Simulation summary

| Formula | Method | Remark | Calculated band gap energy by the Tauc method [eV] | n at 633 nm |
|---|---|---|---|---|
| glassy SiAlOxNy (Si:Al = 73:27, O:N = 64:36) | r2SCAN with HSE06's shift | a learned potential made the glass | 5.401 | 1.735 |